{"formula": "a-InGaZnO (In:Ga:Zn = 5:1:3)", "case": "O atom (neighbours Ga at 1.86 Å (which has 4 O), In at 2.08 Å (5 O), In at 2.15 Å (6 O); 2.49 Å from the defect) at interstitial H (charge -1; as H on metal; nearest metals In at 1.8 Å, Ga at 2.0 Å, Ga at 2.6 Å, Zn at 2.8 Å and In at 3.4 Å)", "xc": "LAK ΔSCF on r2SCAN geometries", "remark": "not checked against measurements; a learned potential made the glass; usually not the lowest form at this charge; without the cell's charged background, about 0.2 eV higher per unit of positive charge", "O 1s XPS binding energy shift vs. the mean over O atoms in the defect-free film [eV]": -0.38}
{"formula": "a-InGaZnO (In:Ga:Zn = 1:1:2)", "case": "O atom (bonded to 1 In, 1 Ga and 2 Zn; 2.81 Å from the defect) at an O vacancy holding two H (charge +2; as one H on metal and a hydroxyl; the missing O was bonded to 3 In and 1 Zn; nearest metals Zn at 1.9 Å, In at 2.0 Å, In at 2.3 Å, In at 2.9 Å and Zn at 3.7 Å)", "xc": "r²SCAN", "remark": "not checked against measurements; a learned potential made the glass; without the cell's charged background, about 0.2 eV higher per unit of positive charge; with the core hole its sign may differ", "ΔEB(O 1s, initial state) with respect to the pristine-film O average [eV]": 0.83, "change in the atom's initial-state O 1s binding energy on introducing the defect [eV]": 0.20}
{"formula": "a free-standing (111) film of 5 cation layers cut from polar orthorhombic (Pca21) ZrO2", "case": "polar axis c, with 1 NH3 taken up on each face per 46 Å² cell", "xc": "r2SCAN+rVV10", "remark": "not checked against measurements; sensitive to the arrangement of H; the k-mesh can miss a band edge", "electron affinity (EA) based on the bulk conduction band edge, on the face with positive polarisation charge [eV]": 0.95, "bulk-referenced electron affinity (negative polarization face) [eV]": 2.37}
{"formula": "cubic diamond (carbon)", "case": "nitrogen–oxygen complex (NC–OC), in its lowest form at each charge", "xc": "r²SCAN", "relaxation volume at charge -1, Fermi level at the top of the valence band [Å^3]": 4.5, "relaxation volume of the defect with charge -1, electron chemical potential at the CBM [Å^3]": 3.7, "minimum dE_f/dε over defect orientations for biaxial tensile strain in the (001) plane, q = -1, EF at the VBM [meV/%]": -315, "maximum dE_f/dε over defect orientations for biaxial tensile strain in the (001) plane, q = -1, EF at the VBM [meV/%]": -48, "rate of change of the formation energy with uniaxial-stress tensile strain along [110], q = -1, Fermi energy at the valence band edge, lowest value over orientations [meV/%]": -161, "maximum strain derivative of the defect formation energy over orientations, uniaxial tension along [110], charge state -1, Fermi level at the VBM [meV/%]": 113}
{"formula": "reaction 2 Ni(acac)2(g) + 1/2 Si2Cl6(g) + 31/2 H2(g) → Ni2Si(s) + 10 C2H4(g) + 3 HCl(g) + 8 H2O(g)", "case": "acac: acetylacetonate", "xc": "rev-vdW-DF2", "remark": "this method missed its lab check, putting depositions too far uphill", "electronic energy change of the reaction, ΔE [eV]": 1.80, "Gibbs free energy of reaction at 200 °C and 1 bar partial pressure of each gas [eV]": -0.78, "Gibbs free energy of reaction at 300 °C and 1 bar partial pressure of each gas [eV]": -1.65, "Gibbs free energy of reaction at 400 °C and 1 bar partial pressure of each gas [eV]": -2.46}
{"formula": "YAl3N4", "sg": "Cm", "case": "ruthenium on the aluminum site (RuAl), an ordered alloy, on the 2a site with 4 N neighbours at a mean 1.95 Å", "xc": "DD-RSH-CAM", "FWHM at 300 K of the luminescence from hole capture by a centre of charge 0 [eV]": 0.61}
{"formula": "shorted Hf0.5Zr0.5O2 FeCAP (Pca21 phase, (001) orientation) with RhAl(110) on both sides", "case": "8 cation planes thick, ordered alloy, CsCl-type RhAl strained to fit the film, abrupt single-domain model, polarization counted from cubic fluorite", "xc": "TASK on r2SCAN+rVV10 geometries", "remark": "not checked against measurements", "out-of-plane internal field E_int in the film (positive if parallel to the polarization) [MV/cm]": 2.5}
{"formula": "atomic Cl adsorbed on Si-terminated C54-TiSi2(111)", "xc": "RPBE//rev-vdW-DF2", "remark": "the same calculation in rev-vdW-DF2 missed its lab check", "adsorption energy E_ads (negative = bound) [eV]": -2.87, "E_form using HCl gas and H2 gas as references [eV]": -0.67}
{"formula": "a-HfO2 slab with 6.7 surface OH per nm²", "case": "reaction C3H9OSi* + H2O → C3H10OSi + OH* at a full inhibitor layer of (dimethylamino)trimethylsilane (bound by SiMe3(NMe2) + H* → SiC3H9* + C2H7N; 2.5 per nm²), 1.19 nm² cell", "xc": "rev-vdW-DF2//r2SCAN+rVV10", "remark": "r2SCAN+rVV10 missed its lab check on layers' densities and losses; one patch of a glass that a learned potential made", "energy barrier with respect to the adsorbed state [eV]": 0.99, "ΔE‡ relative to the separated reactants [eV]": 0.14, "reaction energy before product desorption, relative to the separated reactants [eV]": -0.17, "reaction energy including product desorption, relative to the separated reactants [eV]": 0.45, "energy of desorption of the volatile product [eV]": 0.62}
{"formula": "gaseous GaMe2(CH2tBu)", "case": "name: dimethyl(neopentyl)gallium", "xc": "ωB97X-D3(BJ)", "Hirshfeld partial charge on gallium [e]": 0.50, "net Hirshfeld charge of each methyl (CH3) ligand [e]": -0.18, "Hirshfeld charge on the neopentyl ligand [e]": -0.15}
{"formula": "a-InGaZnO (In:Ga:Zn = 1:1:4)", "case": "Zn atom (neighbours O at 1.94, 1.97 and 2.00 Å; nearest metal Zn at 2.95 Å; 1.91 Å from the defect) with the most spin in its sphere at an O vacancy (charge +1; the missing O was bonded to 4 Zn; nearest metals Zn at 1.8 Å, Zn at 1.9 Å, Zn at 2.0 Å, Zn at 3.0 Å and Zn at 3.3 Å)", "xc": "HSE06 on r2SCAN geometries", "remark": "not checked against measurements; a learned potential made the glass; it may ionize in a larger cell; the isotropic part lacks core polarization; this form is never the stable one in HSE06", "isotropic part of the ⁶⁷Zn hyperfine interaction [MHz]": 426, "⁶⁷Zn hyperfine principal value (smallest in magnitude) [MHz]": 416, "⁶⁷Zn hyperfine coupling Ayy (intermediate-magnitude principal value) [MHz]": 417, "⁶⁷Zn hyperfine coupling Azz (largest-magnitude principal value) [MHz]": 443}
{"formula": "P_Rh in RhAl(110) (Al/Rh-terminated, site depth 4.3 Å)", "xc": "BEEF-vdW on rescaled rev-vdW-DF2 geometries", "remark": "the same calculation in rev-vdW-DF2 missed its lab check on pure metals", "substitutional incorporation energy (P source: gaseous PH3 minus 3/2 H2, Rh sink: crystalline Rh) [eV]": 3.36}
{"formula": "COH* → OH* + C* on O/Ru(0001) (O precoverage = 9.8 nm⁻²)", "case": "1.02 nm² cell", "xc": "r2SCAN+rVV10//rev-vdW-DF2", "remark": "not checked against measurements", "reaction energy for separately adsorbed reactants and products [eV]": 0.94}
{"formula": "a free-standing (010) film of 6 cation layers cut from polar orthorhombic (Pca21) Hf0.5Zr0.5O2", "case": "polar axis c, Hf and Zr in alternate planes, with 1 H2O taken up on each face per 27 Å² cell", "xc": "PBEsol on r2SCAN+rVV10 geometries", "remark": "not checked against measurements; sensitive to the arrangement of H", "abs. face-to-face vacuum-level offset [eV]": 0.01}
{"formula": "a-InGaZnO (In:Ga:Zn = 4:2:3)", "case": "Zn atom (bonded to 4 O; 3.17 Å from the defect) at interstitial H (charge +1; as a hydroxyl; nearest metals Zn at 2.4 Å, In at 2.5 Å, Zn at 2.6 Å, In at 2.7 Å and Ga at 3.0 Å)", "xc": "LAK on r2SCAN geometries", "remark": "such values missed their lab check; a learned potential made the glass", "C_Q (e²qQ/h) of ⁶⁷Zn [MHz]": -14.2}
{"formula": "loss of one H atom from adsorbed AlH2I to the Al/Ni-terminated NiAl(110) surface, leaving AlHI* and H*", "xc": "rev-vdW-DF2", "remark": "this method missed its lab check", "barrier height from the adsorbed reactant to the transition state [eV]": 0.03, "transition-state energy referenced to the vapour-phase reactant [eV]": -2.06}